r2SCAN predicts that the In-Ga-Bi compound In₈Ga₃Bi₂ (#12) has a Re εr at 633 nm wavelength of -33 and an absorptive part ε2 of the complex permittivity for 633 nm light of 25.
r2SCAN predicts that hafnium carbide (Hf₆C₅) (#12) has a Re εr at 633 nm wavelength of 7.4 and an absorptive part ε2 of the complex permittivity for 633 nm light of 14.
r²SCAN+rVV10 predicts that GeAsTe₂ (#47) has a Re εr at 633 nm wavelength of -37 and an absorptive part ε2 of the complex permittivity for 633 nm light of 23.
r2SCAN predicts that zirconium molybdenum phosphide (ZrMoP) (#62) has a Re εr at 633 nm wavelength of 6.5 and an absorptive part ε2 of the complex permittivity for 633 nm light of 17.
r2SCAN gives PtGeSi (#14) a Re εr at 633 nm wavelength of -1.2 and an absorptive part ε2 of the complex permittivity for 633 nm light of 12.
r2SCAN predicts that the Ca-Zn-Al compound Ca₃Zn₄Al₂ (#12) has a Re εr at 633 nm wavelength of -12 and an absorptive part ε2 of the complex permittivity for 633 nm light of 17.
r2SCAN gives barium strontium platinum boride (Ba₂SrPt₇B₂) (#166) a Re εr at 633 nm wavelength of -3.0 and an absorptive part ε2 of the complex permittivity for 633 nm light of 16.
r2SCAN gives barium magnesium gallium silicide (BaMg₂GaSi) (#107) a Re εr at 633 nm wavelength of 1.4 and an absorptive part ε2 of the complex permittivity for 633 nm light of 17.